| crystal | symmetry | case | method | remark | result |
|---|---|---|---|---|---|
| MgHfNiCu | F-43m | cobalt-for-copper substitution (Co(Cu)), 1/8 substitution | mBEEF | - | density of states within about 0.4 eV of the Fermi level 0.615 states/eV per atom |
| HfPd5In4 | P4/mmm | - | r²SCAN+SOC | - | density of states within about 0.4 eV of the Fermi level 0.352 states/eV per atom |
| La2ScRh4P3 | P-4m2 | neutral lanthanum interstitial (La(i)), 30-atom supercell | GGA-PBEsol | - | density of states within about 0.4 eV of the Fermi level 0.604 states/eV per atom |
| Mo2Sb3 | C2/m | Cd substituting for Sb (site 3 of 3), 1 in 18 | r²SCAN+rVV10 | doubtful: the average over energy may be far from the value at the Fermi level itself, and can even change the other way | density of states within about 0.4 eV of the Fermi level 0.467 states/eV per atom |
| NiAs-type AlAs | P63/mmc | Bi substituting for Al, 1 in 18 | DFT-LDA | doubtful | density of states within about 0.4 eV of the Fermi level 0.240 states/eV per atom |
| CaAg3Ga2 | P6/mmm | neutral gallium vacancy (V(Ga)), 36-atom supercell | N12 | - | density of states within about 0.4 eV of the Fermi level 0.393 states/eV per atom |
| BaLa8Ir4 | P-1 | neutral Ir vacancy (site 1 of 2), 26-atom cell | GGA-PBEsol | - | density of states within about 0.4 eV of the Fermi level 1.080 states/eV per atom |
| Ba2AgGa4Ge3 | C222 | zinc-for-gallium substitution (Zn(Ga)) (site 1 of 3), 1/12 substitution | HSE | - | density of states within about 0.4 eV of the Fermi level 0.278 states/eV per atom |
| Hf4Ru7Ge6 | Im-3m | - | GGA-PBEsol | - | density of states within about 0.4 eV of the Fermi level 0.560 states/eV per atom |
| Hf2ZrC2N | P-3m1 | neutral zirconium antisite on the hafnium site (Zr(Hf)), 24-atom supercell | rev-vdW-DF2 | - | density of states within about 0.4 eV of the Fermi level 0.163 states/eV per atom |
| Ta3WRu2 | Imma | - | HSE | - | density of states within about 0.4 eV of the Fermi level 0.477 states/eV per atom |
| Ti5In2 | C2/m | - | r²SCAN | - | density of states within about 0.4 eV of the Fermi level 1.026 states/eV per atom |
| VMoMn2Co12 | Imm2 | - | r²SCAN | doubtful: two programs disagree under PBEsol | density of states within about 0.4 eV of the Fermi level 1.057 states/eV per atom; spin polarisation near the Fermi level -45.84 %; largest spin moment on one atom 3.403 μB |
| TiMo3Si2C6 | P3m1 | N substituting for C (site 5 of 6), 1 in 24 | DFT-LDA | doubtful: the cells may differ in a second way, such as a distortion that only some of them made, so their differences needn't come from the stated change | density of states within about 0.4 eV of the Fermi level 0.422 states/eV per atom |
| Ta4MoS3Se7 | R3m | - | rVV10 | - | density of states within about 0.4 eV of the Fermi level 0.571 states/eV per atom |
| Rh5Ni2 | I4/mmm | neutral nickel vacancy (V(Ni)), 35-atom supercell | GGA-PBEsol | - | density of states within about 0.4 eV of the Fermi level 1.550 states/eV per atom; spin polarisation near the Fermi level -8.59 %; net spin moment of the cell 5.088 μB; largest spin moment on one atom 0.520 μB |
| Y3Zn4Al7 | P-1 | - | vdW-DF-cx | - | density of states within about 0.4 eV of the Fermi level 0.366 states/eV per atom |
| WSnS2Se2 | P-6m2 | - | DFT-LDA | - | density of states within about 0.4 eV of the Fermi level 0.332 states/eV per atom |
| Hf2V3Fe | R-3m | neutral hafnium antisite on the iron site (Hf(Fe)), 24-atom supercell | SCAN | - | density of states within about 0.4 eV of the Fermi level 1.047 states/eV per atom |
| Mn2FePt2Ni7 | Cmmm | - | SOGGA11 | - | density of states within about 0.4 eV of the Fermi level 1.026 states/eV per atom; spin polarisation near the Fermi level -1.77 %; largest spin moment on one atom 3.268 μB |
| Nb3Zn | Pm-3n | Hg substituting for Zn, 1 in 8 | r²SCAN+SOC | - | density of states within about 0.4 eV of the Fermi level 1.163 states/eV per atom |
| Ti2PtAl3 | Cmmm | neutral platinum vacancy (V(Pt)), 36-atom supercell | GGA-PBEsol | - | density of states within about 0.4 eV of the Fermi level 0.694 states/eV per atom |
| CaCo6As4 | P-6m2 | iron-for-cobalt substitution (Fe(Co)) (11-fold site), 1/18 substitution | mBEEF | - | density of states within about 0.4 eV of the Fermi level 0.444 states/eV per atom; spin polarisation near the Fermi level 4.75 %; net spin moment of the cell 18.41 μB; largest spin moment on one atom 2.615 μB |
| IrAl2O6 | P42/mnm | mercury-for-aluminum substitution (Hg(Al)), 1/8 substitution | GGA-PBEsol | - | density of states within about 0.4 eV of the Fermi level 0.439 states/eV per atom |